Relaxed structures from a DFT study of an Al vacancy near the interface of Al2O3 on Al0.25Ga0.75N(0001)

They can include metastable forms and reference structures, such as a clean host or a free molecule. Learned potentials proposed many of the starting structures, and made any amorphous part.

A periodic cell (Al70Ga56H4N75O79, charge +3), relaxed in HSE06:
284
Lattice="11.4785 0 0 -0.4415 11.47 0 -0.3357 -0.4538 23.5157" pbc="T T T"
N 3.503 0.886 0.042
N 5.582 3.173 0.045
N 2.536 3.994 0.135
N 10.961 4.788 0.144
N 7.856 5.488 0.087
N 0.814 10.089 0.094
N 0.367 1.683 0.23
N 8.738 2.392 0.166
N 4.72 6.285 0.242
N 6.93 8.584 0.211
N 6.544 0.159 0.346
N 1.741 7.079 0.306
N 10.051 7.84 0.333
N 3.952 9.32 0.296
N 9.13 10.927 0.324
Al 5.184 1.455 0.748
Ga 2.19 2.179 0.746
Ga 7.361 3.716 0.697
Ga 10.484 3.005 0.775
Ga 4.324 4.461 0.78
Ga 1.23 5.255 0.824
Ga 9.58 6.001 0.824
Ga 6.551 6.756 0.802
Ga 2.574 10.623 0.787
Ga 10.964 11.34 0.821
Al 8.295 0.714 0.89
Al 3.489 7.565 0.879
Ga 0.36 8.349 0.871
Ga 8.68 9.096 0.901
Al 5.676 9.83 0.883
N 5.167 1.403 2.702
N 2.151 2.178 2.737
N 10.51 2.981 2.731
N 7.397 3.734 2.702
N 4.312 4.497 2.742
N 8.247 0.691 2.772
N 1.235 5.313 2.78
N 9.61 6.025 2.785
N 6.523 6.805 2.757
N 3.393 7.564 2.765
N 0.387 8.317 2.815
N 8.727 9.102 2.825
N 5.662 9.895 2.771
N 2.549 10.679 2.756
N 10.944 11.38 2.77
Al 6.51 0.189 3.334
Ga 5.638 3.211 3.319
Ga 2.546 3.995 3.348
Al 3.439 0.939 3.354
Ga 0.352 1.706 3.356
Ga 8.729 2.484 3.361
Ga 10.945 4.76 3.392
Ga 7.83 5.513 3.367
Ga 4.754 6.291 3.359
Al 1.673 7.056 3.39
Ga 10.064 7.818 3.395
Ga 6.959 8.584 3.411
Ga 3.87 9.37 3.351
Ga 0.797 10.123 3.403
Ga 9.161 10.897 3.402
N 6.53 0.198 5.241
N 3.395 0.91 5.322
N 0.29 1.74 5.334
N 8.769 2.497 5.335
N 5.638 3.246 5.288
N 2.532 4.012 5.316
N 7.801 5.568 5.332
N 4.789 6.33 5.322
N 1.645 7.061 5.298
N 3.836 9.398 5.311
N 10.916 4.73 5.364
N 10.025 7.862 5.359
N 6.989 8.58 5.369
N 0.802 10.143 5.365
N 9.166 10.86 5.37
Ga 5.212 1.46 5.849
Ga 8.286 0.701 5.931
Ga 2.058 2.244 5.892
Ga 7.408 3.763 5.916
Ga 4.313 4.535 5.893
Ga 9.591 6.052 5.924
Al 6.519 6.832 5.92
Ga 3.421 7.589 5.908
Al 8.725 9.108 5.947
Ga 5.636 9.886 5.895
Al 2.529 10.604 5.901
Ga 11.373 -0.062 5.97
Al 10.484 2.987 5.95
Ga 1.205 5.287 5.957
Ga 0.327 8.348 5.952
N 5.173 1.482 7.847
N 4.252 4.523 7.846
N 6.509 6.849 7.822
N 5.589 9.921 7.835
N 8.274 0.739 7.913
N 2.041 2.263 7.944
N 10.482 2.942 7.877
N 7.414 3.737 7.882
N 9.598 6.05 7.878
N 3.412 7.639 7.854
N 0.324 8.364 7.933
N 8.745 9.14 7.86
N 2.524 10.603 7.859
N -0.076 -0.009 7.964
N 1.233 5.268 7.957
Ga 3.391 0.949 8.092
Ga 5.609 3.283 8.431
Ga 4.731 6.335 8.432
Ga 6.492 0.206 8.487
Al 0.303 1.734 8.537
Al 8.723 2.493 8.455
Al 2.559 4.019 8.472
Ga 10.883 4.761 8.499
Ga 7.818 5.566 8.459
Ga 1.673 7.108 8.507
Ga 10.029 7.823 8.525
Ga 6.944 8.665 8.452
Al 3.882 9.376 8.469
Ga 9.174 10.919 8.526
Ga 0.747 10.132 8.555
N 8.728 2.528 10.348
N 4.002 9.344 10.278
N 5.57 3.325 10.378
N 2.618 4.044 10.399
N 7.777 5.595 10.419
N 4.726 6.292 10.36
N 6.96 8.759 10.398
N 6.444 0.236 10.473
N 0.268 1.747 10.518
N 10.845 4.75 10.483
N 1.661 7.141 10.501
N 10.019 7.778 10.487
N 9.177 10.942 10.516
N 3.238 0.677 10.601
O 0.45 10.064 10.577
Ga 7.382 3.81 10.925
Ga 1.184 5.328 10.87
Ga 6.456 6.93 10.922
Ga 8.271 0.743 11.049
Al 4.351 4.606 11.031
Ga 3.489 7.695 10.979
Ga 8.74 9.138 11.043
Al 5.566 9.921 11.015
Al 10.379 3.017 11.055
N 2.667 11.154 11.087
Ga 5.483 1.655 11.209
Ga 1.837 2.547 11.21
Ga 9.491 6.042 11.185
Ga 0.259 8.257 11.196
Ga 11.291 -0.005 11.304
H 8.243 0.797 12.589
O 7.191 3.31 12.726
O 1.111 5.072 12.69
O 6.548 7.387 12.694
O 4.674 1.967 12.825
O 4.635 4.742 12.815
O 3.852 7.552 12.797
O 5.322 9.996 12.786
O 10.326 3.004 12.872
O 9.102 8.952 12.886
O 1.793 2.503 13.027
O 8.952 6.12 13.032
O 0.214 7.953 13.133
O -0.056 -0.007 13.418
Al 8.09 7.632 13.527
O 3.082 -0.053 13.568
Al 8.628 2.839 13.733
Al 5.528 3.342 13.701
Al 0.415 3.702 13.696
Al 5.311 8.303 13.725
Al 3.954 6.096 13.787
Al 0.818 6.405 13.822
Al 4.232 10.76 13.953
Al 3.155 1.881 14.073
Al 10.452 8.95 14.211
Al 1.514 -0.261 14.363
O 8.576 1.236 14.599
O -0.41 5.334 14.552
O 2.392 6.193 14.642
Al 9.283 5.671 14.831
O 6.971 8.494 14.755
Al 10.124 0.377 14.857
O 4.07 3.295 14.898
O 5.09 6.768 14.913
O 4.31 9.33 14.944
O 5.23 0.575 15.046
O 8.971 3.922 15.018
O 6.654 2.878 15.079
O 9.621 7.552 15.06
O 0.596 9.713 15.182
O 9.407 10.154 15.165
O 2.016 1.107 15.397
O 0.886 3.454 15.369
Al 6.956 1.095 15.478
O 7.506 5.805 15.573
Al 7.943 9.491 15.876
Al 6.489 7.183 16.034
O 10.763 1.28 16.238
Al 7.495 4.075 16.213
Al -0.093 4.76 16.324
O 7.027 10.903 16.279
Al 2.366 6.369 16.418
Al 0.931 2.033 16.559
Al 4.31 3.816 16.608
Al 4.054 9.03 16.638
O 2.514 8.133 16.689
Al 4.688 0.804 16.766
O 9.75 5.619 16.817
O 0.715 6.227 16.772
Al 0.963 9.074 16.83
Al 9.626 7.405 17.025
O 7.965 8.127 17
O 6.307 1.379 17.187
O 5.92 4.342 17.238
O 5.306 7.902 17.248
O 3.829 2.243 17.294
O 3.245 5.1 17.258
O 10.782 8.748 17.327
O 4.021 10.648 17.417
O -0.087 3.372 17.505
O 8.594 3.54 17.597
Al 9.847 2.254 17.66
Al 7.289 0.16 17.899
O 8.816 0.856 18.197
O 1.551 1.4 18.206
O 1.575 9.786 18.374
Al 9.119 5.073 18.56
O 9.737 7.044 18.869
Al 3.289 2.237 19.022
Al 5.078 7.546 18.98
Al 10.318 9.198 19.015
Al 5.9 4.505 19.069
O 5.999 10.693 19.128
Al 1.57 -0.108 19.166
O 8.716 9.964 19.231
O -0.586 10.898 19.199
O 10.552 2.03 19.347
Al 0.311 3.298 19.338
O 2.131 3.632 19.265
Al 2.932 5.236 19.283
O 4.658 5.879 19.288
O 1.695 6.561 19.325
O 3.761 8.711 19.281
Al 4.171 10.53 19.346
Al 9.901 0.375 19.524
O 3.476 0.47 19.527
O 10.704 4.791 19.457
O 7.562 5.022 19.546
O 4.825 3.169 19.6
Al 1.955 8.353 19.56
Al -0.18 6.53 19.699
O 6.503 7.971 19.834
Al 7.159 9.538 19.764
O 0.133 8.389 19.973
O 1.617 -0.378 21.05
O 9.269 0.52 21.222
O 6.736 1.989 21.227
O 0.532 3.454 21.232
O 3.045 5.048 21.209
O 4.029 10.49 21.255
O 3.376 2.186 21.387
O 5.811 4.684 21.441
O 2.062 8.566 21.372
Al 5.257 2.852 21.459
O 8.956 3.747 21.486
Al 7.609 5.023 21.527
O 10.812 6.241 21.454
O 7.266 9.633 21.522
Al 3.205 0.348 21.59
O 8.029 6.814 21.609
O 4.828 7.533 21.62
O 10.046 9.183 21.633
Al 10.608 4.429 21.75
Al 0.489 9.497 21.668
Al 8.345 2.03 21.791
Al 2.229 3.552 21.763
Al 6.634 7.96 21.792
Al 4.477 5.795 21.898
Al 9.64 7.435 22.02
Al 3.678 8.884 21.955
Al 8.768 10.392 22.017
H 0.034 1.22 22.726
H 6.231 -0.318 22.838
H 1.383 6.649 22.803

A periodic cell (Al70Ga56H4N75O79, charge +2, net moment 1 μB), relaxed in HSE06:
284
Lattice="11.4785 0 0 -0.4415 11.47 0 -0.3357 -0.4538 23.5157" pbc="T T T"
N 3.503 0.885 0.036
N 5.581 3.174 0.041
N 2.533 3.995 0.129
N 7.856 5.485 0.088
N 0.814 10.087 0.087
N 0.365 1.682 0.226
N 8.737 2.391 0.166
N 10.96 4.788 0.15
N 4.719 6.285 0.24
N 6.932 8.583 0.213
N 6.544 0.158 0.344
N 1.741 7.079 0.309
N 10.051 7.838 0.332
N 3.958 9.321 0.3
N 9.129 10.927 0.322
Al 5.183 1.454 0.748
Ga 2.188 2.179 0.744
Ga 7.358 3.714 0.703
Ga 10.483 3.002 0.781
Ga 4.321 4.46 0.783
Ga 1.231 5.256 0.831
Ga 9.578 6.002 0.832
Ga 6.55 6.756 0.807
Ga 2.573 10.622 0.785
Ga 10.964 11.338 0.822
Al 8.294 0.712 0.893
Al 3.49 7.568 0.883
Ga 0.359 8.351 0.874
Ga 8.682 9.096 0.905
Al 5.678 9.831 0.892
N 5.165 1.404 2.693
N 2.147 2.179 2.726
N 10.508 2.98 2.733
N 7.391 3.733 2.703
N 4.308 4.497 2.742
N 2.544 10.679 2.747
N 8.243 0.69 2.773
N 1.233 5.313 2.783
N 9.606 6.026 2.788
N 6.519 6.805 2.759
N 3.39 7.567 2.767
N 0.384 8.318 2.816
N 8.725 9.102 2.827
N 5.659 9.898 2.776
N 10.942 11.38 2.769
Al 6.502 0.194 3.345
Ga 5.632 3.206 3.33
Al 3.436 0.94 3.354
Ga 0.354 1.706 3.367
Ga 8.726 2.483 3.367
Ga 2.542 3.99 3.357
Ga 10.942 4.76 3.398
Ga 7.825 5.512 3.374
Ga 4.749 6.292 3.365
Al 1.67 7.058 3.396
Ga 10.061 7.82 3.404
Ga 6.955 8.586 3.419
Ga 3.863 9.376 3.362
Ga 0.798 10.126 3.413
Ga 9.158 10.898 3.409
N 6.516 0.205 5.247
N 3.388 0.913 5.29
N 0.29 1.74 5.337
N 8.765 2.498 5.334
N 5.628 3.24 5.292
N 2.527 4.006 5.317
N 7.794 5.567 5.334
N 4.782 6.335 5.325
N 1.639 7.063 5.301
N 3.824 9.409 5.318
N 10.911 4.731 5.365
N 10.02 7.863 5.364
N 6.982 8.582 5.373
N 0.8 10.147 5.369
N 9.159 10.861 5.372
Ga 8.274 0.703 5.938
Ga 5.177 1.455 5.885
Ga 2.071 2.227 5.924
Ga 7.398 3.759 5.923
Ga 4.306 4.534 5.898
Ga 9.585 6.051 5.932
Al 6.512 6.833 5.927
Ga 3.413 7.599 5.917
Ga 5.626 9.892 5.904
Al 2.524 10.634 5.929
Ga 11.369 -0.061 5.98
Al 10.482 2.984 5.954
Ga 1.203 5.284 5.962
Ga 0.325 8.353 5.963
Al 8.719 9.111 5.955
N 4.246 4.53 7.845
N 6.502 6.85 7.825
N 5.577 9.923 7.841
N 8.266 0.742 7.912
N 5.146 1.481 7.856
N 2.029 2.269 7.932
N 10.474 2.943 7.877
N 7.407 3.735 7.882
N 9.589 6.048 7.882
N 3.402 7.648 7.863
N 0.315 8.364 7.94
N 8.735 9.142 7.865
N 2.51 10.619 7.862
N -0.086 -0.012 7.968
N 1.225 5.271 7.956
Ga 3.37 0.952 8.332
Ga 5.6 3.279 8.44
Ga 4.721 6.339 8.434
Ga 6.48 0.216 8.499
Al 0.301 1.735 8.532
Al 8.717 2.493 8.464
Al 2.55 4.016 8.469
Ga 10.878 4.76 8.504
Ga 7.808 5.559 8.468
Ga 1.662 7.107 8.516
Ga 10.019 7.823 8.53
Ga 6.932 8.668 8.457
Al 3.859 9.398 8.469
Ga 9.163 10.925 8.537
Ga 0.75 10.134 8.577
N 3.974 9.386 10.288
N 3.455 0.869 10.426
N 8.735 2.532 10.353
N 5.563 3.324 10.384
N 2.619 4.028 10.393
N 7.761 5.579 10.424
N 4.708 6.311 10.361
N 6.942 8.757 10.401
N 6.442 0.248 10.475
N 0.282 1.736 10.508
N 10.844 4.746 10.485
N 1.651 7.127 10.51
N 9.997 7.766 10.49
N 9.153 10.95 10.525
O 0.4 10.032 10.571
N 3.166 -0.205 10.931
Ga 7.358 3.78 10.938
Ga 1.194 5.294 10.875
Ga 6.448 6.925 10.92
Al 4.348 4.609 11.02
Ga 3.47 7.715 10.984
Ga 8.728 9.143 11.041
Al 5.56 9.947 11.01
Ga 8.231 0.76 11.058
Ga 5.249 1.595 11.103
Ga 1.942 2.425 11.148
Al 10.398 3.003 11.051
Ga 9.477 6.026 11.177
Ga 0.24 8.239 11.196
Ga 11.287 -0.009 11.278
H 8.264 0.84 12.598
O 1.114 5.066 12.698
O 6.541 7.376 12.694
O 7.227 3.373 12.758
O 4.635 4.747 12.805
O 3.844 7.553 12.8
O 5.337 9.983 12.785
O 4.704 1.964 12.85
O 10.351 2.997 12.873
O 9.1 8.951 12.889
O 1.827 2.487 12.989
O 8.955 6.127 13.035
O 0.207 7.945 13.138
O -0.056 0.003 13.427
Al 8.083 7.632 13.514
O 3.087 -0.055 13.559
Al 8.655 2.844 13.73
Al 5.552 3.341 13.678
Al 0.462 3.66 13.663
Al 5.306 8.303 13.718
Al 3.951 6.089 13.784
Al 0.813 6.397 13.822
Al 4.234 10.763 13.928
Al 3.193 1.877 14.041
Al 10.455 8.944 14.213
Al 1.524 -0.251 14.348
O 8.594 1.245 14.616
O -0.413 5.351 14.574
O 2.388 6.193 14.648
Al 10.139 0.371 14.843
Al 9.282 5.678 14.821
O 6.975 8.486 14.754
O 4.081 3.311 14.893
O 5.087 6.766 14.913
O 4.308 9.333 14.934
O 5.238 0.562 15.045
O 8.989 3.926 15.028
O 6.656 2.871 15.085
O 9.626 7.55 15.077
O 0.61 9.723 15.176
O 9.412 10.151 15.163
O 2.037 1.111 15.389
O 0.883 3.445 15.355
Al 6.961 1.092 15.47
O 7.511 5.8 15.574
Al 7.949 9.485 15.87
Al 6.491 7.179 16.027
O 10.782 1.261 16.237
Al 7.498 4.065 16.199
Al -0.099 4.75 16.315
O 7.029 10.895 16.272
Al 2.36 6.362 16.422
Al 0.948 2.026 16.544
Al 4.319 3.816 16.596
Al 4.054 9.029 16.623
O 2.513 8.13 16.689
Al 4.69 0.8 16.753
O 0.72 6.194 16.808
Al 0.974 9.097 16.826
O 9.736 5.626 16.874
Al 9.634 7.418 17.038
O 7.968 8.13 17.006
O 6.31 1.37 17.186
O 5.928 4.34 17.239
O 5.308 7.903 17.242
O 3.837 2.244 17.288
O 3.256 5.099 17.263
O 10.8 8.764 17.315
O 4.024 10.645 17.413
O -0.088 3.362 17.497
Al 9.863 2.217 17.639
O 8.594 3.494 17.581
Al 7.294 0.149 17.889
O 8.825 0.835 18.189
O 1.561 1.392 18.2
O 1.597 9.791 18.375
Al 9.107 4.989 18.54
O 9.778 7.172 18.905
Al 3.285 2.234 19.009
Al 5.086 7.547 18.972
Al 10.308 9.148 19.027
Al 5.898 4.503 19.064
O 6.002 10.689 19.125
Al 1.564 -0.115 19.165
O 8.717 9.968 19.245
O -0.584 10.873 19.201
O 10.558 2.018 19.34
Al 0.301 3.306 19.33
O 2.125 3.631 19.261
Al 2.936 5.234 19.273
O 4.664 5.881 19.288
O 1.703 6.565 19.333
O 3.774 8.711 19.284
Al 4.174 10.531 19.338
O 10.69 4.81 19.438
Al 9.905 0.353 19.52
O 3.485 0.474 19.53
O 7.57 5.008 19.535
O 4.819 3.172 19.599
Al 1.973 8.358 19.567
Al -0.172 6.546 19.7
O 6.509 7.966 19.832
Al 7.16 9.536 19.765
O 0.171 8.412 20.003
O 1.624 -0.378 21.047
O 9.27 0.519 21.221
O 6.739 1.999 21.222
O 0.527 3.468 21.223
O 3.05 5.046 21.204
O 4.04 10.494 21.253
O 3.375 2.189 21.389
O 5.815 4.687 21.436
O 2.086 8.566 21.382
Al 5.254 2.854 21.457
O 8.961 3.747 21.485
Al 7.611 5.019 21.534
O 10.816 6.239 21.453
O 7.26 9.632 21.524
Al 3.211 0.349 21.585
O 8.029 6.807 21.608
O 4.837 7.533 21.623
O 10.04 9.176 21.631
Al 0.498 9.489 21.657
Al 8.347 2.026 21.792
Al 2.228 3.554 21.758
Al 10.608 4.433 21.765
Al 6.638 7.957 21.795
Al 4.478 5.796 21.897
Al 9.64 7.433 22.017
Al 3.695 8.89 21.962
Al 8.767 10.389 22.015
H 0.027 1.216 22.722
H 6.231 -0.324 22.836
H 1.385 6.65 22.805

A periodic cell (Al70Ga56H4N75O79, charge +2, net moment 1 μB), relaxed in HSE06:
284
Lattice="11.4785 0 0 -0.4415 11.47 0 -0.3357 -0.4538 23.5157" pbc="T T T"
N 3.503 0.888 0.039
N 5.59 3.18 0.037
N 2.533 4.001 0.13
N 10.966 4.796 0.149
N 7.859 5.489 0.077
N 0.819 10.099 0.077
N 0.365 1.689 0.214
N 8.736 2.395 0.158
N 4.728 6.291 0.209
N 6.938 8.593 0.214
N 6.545 0.163 0.341
N 1.749 7.088 0.302
N 10.059 7.847 0.319
N 3.968 9.333 0.296
N 9.134 10.935 0.313
Al 5.184 1.461 0.743
Ga 2.188 2.184 0.739
Ga 7.36 3.717 0.697
Ga 10.484 3.007 0.77
Ga 4.325 4.468 0.767
Ga 1.236 5.263 0.827
Ga 9.582 6.012 0.821
Ga 6.551 6.762 0.792
Ga 2.577 10.626 0.783
Ga 10.968 11.346 0.814
Al 8.296 0.717 0.885
Al 3.501 7.575 0.867
Ga 0.366 8.361 0.861
Ga 8.691 9.104 0.895
Al 5.683 9.838 0.894
N 5.163 1.408 2.683
N 2.143 2.183 2.714
N 10.505 2.983 2.722
N 7.39 3.737 2.694
N 4.307 4.502 2.73
N 6.517 6.807 2.748
N 2.544 10.679 2.747
N 8.24 0.692 2.765
N 1.232 5.319 2.777
N 9.603 6.032 2.777
N 3.393 7.574 2.761
N 0.384 8.324 2.806
N 8.726 9.105 2.819
N 5.656 9.9 2.782
N 10.94 11.385 2.761
Al 6.499 0.202 3.339
Al 3.432 0.948 3.343
Ga 5.628 3.208 3.321
Ga 2.54 3.991 3.349
Ga 0.354 1.711 3.361
Ga 8.723 2.486 3.356
Ga 10.938 4.763 3.384
Ga 7.823 5.513 3.363
Ga 4.748 6.292 3.355
Al 1.668 7.062 3.383
Ga 10.063 7.824 3.394
Ga 6.958 8.585 3.406
Ga 3.859 9.382 3.366
Ga 0.795 10.131 3.406
Ga 9.156 10.903 3.4
N 6.508 0.209 5.24
N 3.378 0.923 5.261
N 0.284 1.742 5.325
N 8.755 2.498 5.32
N 5.62 3.235 5.281
N 2.519 4.005 5.305
N 10.899 4.733 5.348
N 7.786 5.566 5.323
N 4.775 6.334 5.322
N 1.632 7.066 5.29
N 10.018 7.864 5.357
N 6.981 8.578 5.366
N 3.817 9.417 5.35
N 0.791 10.152 5.362
N 9.148 10.862 5.363
Ga 8.265 0.708 5.93
Ga 5.152 1.45 5.895
Ga 2.07 2.221 5.942
Al 10.473 2.984 5.938
Ga 7.387 3.755 5.913
Ga 4.297 4.522 5.888
Ga 1.192 5.278 5.942
Ga 9.576 6.051 5.921
Al 6.509 6.827 5.916
Ga 3.4 7.587 5.89
Al 8.719 9.111 5.944
Ga 5.644 9.901 5.879
Al 2.503 10.677 5.924
Ga 11.357 -0.054 5.968
Ga 0.322 8.359 5.957
N 5.127 1.46 7.838
N 4.237 4.524 7.834
N 6.491 6.843 7.82
N 5.586 9.914 7.842
N 8.252 0.737 7.905
N 2.01 2.269 7.909
N 10.449 2.945 7.853
N 7.394 3.731 7.868
N 1.203 5.276 7.929
N 9.57 6.049 7.872
N 3.389 7.648 7.873
N 0.311 8.364 7.94
N 8.727 9.135 7.857
N 2.496 10.643 7.857
N -0.104 -0.017 7.951
Al 3.84 9.42 8.215
Ga 5.588 3.244 8.432
Ga 4.711 6.323 8.399
Ga 6.939 8.649 8.44
Ga 6.462 0.236 8.501
Al 0.286 1.74 8.509
Al 8.702 2.491 8.455
Al 2.526 4.01 8.455
Ga 10.857 4.752 8.483
Ga 7.796 5.541 8.466
Ga 1.637 7.088 8.505
Ga 10.014 7.817 8.52
Ga 9.15 10.925 8.525
Ga 3.36 0.976 8.562
Ga 0.742 10.147 8.564
N 4.004 9.553 10.237
N 8.714 2.527 10.346
N 4.702 6.302 10.33
N 3.336 1.043 10.445
N 5.572 3.278 10.365
N 2.578 4.076 10.357
N 7.739 5.562 10.422
N 6.933 8.726 10.398
N 6.422 0.26 10.486
N 0.231 1.748 10.457
N 10.789 4.732 10.468
N 1.581 7.065 10.512
N 9.992 7.756 10.482
N 9.133 10.937 10.509
O 0.417 10.039 10.561
Ga 7.326 3.749 10.947
Ga 1.125 5.2 10.87
Ga 6.439 6.883 10.944
Ga 5.018 1.544 11.041
Ga 2.051 2.277 10.967
Al 10.388 2.981 11.029
Al 4.339 4.53 10.951
Ga 8.747 9.131 11.036
N 3.073 9.469 10.954
Ga 8.219 0.78 11.051
Al 5.774 10.004 11.093
Ga 11.291 0.012 11.208
Ga 9.454 6.013 11.18
Ga 3.316 7.195 11.219
Ga 0.222 8.248 11.207
H 8.249 0.773 12.594
O 4.708 4.75 12.663
O 1.098 5.06 12.708
O 6.504 7.347 12.704
O 7.247 3.38 12.779
O 5.278 9.874 12.765
O 1.78 2.453 12.866
O 10.351 2.988 12.859
O 3.78 7.332 12.93
O 9.067 8.925 12.883
O 4.636 2.031 12.96
O 8.941 6.122 13.034
O 0.203 7.934 13.135
O 3.053 -0.221 13.42
O -0.069 -0.049 13.402
Al 8.046 7.613 13.53
Al 0.505 3.591 13.593
Al 3.066 1.609 13.723
Al 8.683 2.854 13.727
Al 5.572 3.433 13.684
Al 0.83 6.382 13.846
Al 5.232 8.161 13.769
Al 4.22 10.681 13.929
Al 3.999 5.752 14.031
Al 10.427 8.915 14.206
Al 1.052 11.109 14.291
O 8.598 1.247 14.595
O -0.423 5.408 14.623
O 2.35 6.145 14.743
Al 10.135 0.352 14.807
Al 9.275 5.685 14.829
O 6.956 8.473 14.762
O 4.332 4.117 14.92
O 4.258 9.276 14.94
O 5.234 0.51 15.002
O 8.998 3.923 15.039
O 5.097 6.763 14.977
O 6.624 2.859 15.119
O 9.591 7.554 15.088
O 9.402 10.139 15.146
O 2.064 1.074 15.229
O 0.602 9.672 15.177
O 0.888 3.433 15.298
Al 6.959 1.086 15.443
O 7.513 5.797 15.556
Al 7.944 9.472 15.861
Al 6.502 7.173 16.065
O 10.814 1.238 16.186
Al 7.509 4.062 16.212
Al -0.107 4.739 16.305
O 7.038 10.896 16.251
Al 0.979 2.01 16.449
Al 2.317 6.358 16.5
Al 4.037 9.017 16.648
Al 4.686 0.819 16.697
Al 4.432 4.005 16.656
O 2.489 8.123 16.727
Al 0.965 9.101 16.844
O 9.702 5.629 16.907
O 0.697 6.136 16.938
O 7.957 8.134 17.023
O 3.875 2.346 17.121
Al 9.622 7.419 17.071
O 6.3 1.356 17.166
O 6.023 4.425 17.343
O 5.308 7.916 17.271
O 10.793 8.773 17.314
O 3.286 5.176 17.381
O 4.012 10.666 17.384
O -0.071 3.338 17.46
Al 9.903 2.191 17.605
O 8.617 3.456 17.579
Al 7.305 0.154 17.867
O 1.644 1.353 18.052
O 8.847 0.827 18.165
O 1.611 9.804 18.373
Al 9.108 4.934 18.54
Al 3.286 2.256 18.859
O 9.797 7.229 18.934
Al 5.093 7.568 19
Al 10.317 9.151 19.038
Al 1.584 -0.094 19.128
O 6.009 10.701 19.106
O 2.121 3.61 19.234
Al 5.922 4.531 19.168
O -0.564 10.885 19.176
O 10.61 2.002 19.308
Al 0.301 3.334 19.311
Al 2.947 5.232 19.295
O 3.785 8.744 19.283
O 8.731 9.988 19.263
Al 4.178 10.57 19.316
O 10.696 4.817 19.42
O 4.681 5.913 19.381
O 1.723 6.578 19.377
Al 9.919 0.352 19.508
O 3.5 0.53 19.486
O 4.789 3.183 19.559
O 7.617 5.005 19.576
Al 1.99 8.374 19.577
Al -0.156 6.557 19.686
O 6.53 7.982 19.838
Al 7.167 9.557 19.764
O 0.196 8.437 20.011
O 1.641 -0.349 21.022
O 9.282 0.536 21.209
O 6.74 2.011 21.201
O 0.539 3.48 21.211
O 3.054 5.029 21.204
O 4.043 10.532 21.235
O 3.409 2.196 21.442
Al 5.238 2.838 21.449
O 5.831 4.675 21.392
O 10.824 6.241 21.442
O 2.106 8.598 21.388
O 8.982 3.742 21.49
Al 7.637 5.024 21.541
O 7.259 9.656 21.525
Al 3.216 0.375 21.586
O 8.037 6.82 21.616
O 4.849 7.56 21.622
O 10.048 9.192 21.621
Al 0.514 9.513 21.644
Al 8.347 2.032 21.784
Al 2.236 3.543 21.762
Al 10.624 4.439 21.768
Al 6.651 7.976 21.795
Al 4.49 5.809 21.851
Al 9.654 7.444 22.001
Al 3.714 8.924 21.957
Al 8.774 10.403 22.004
H 0.027 1.222 22.71
H 6.233 -0.325 22.833
H 1.392 6.655 22.798
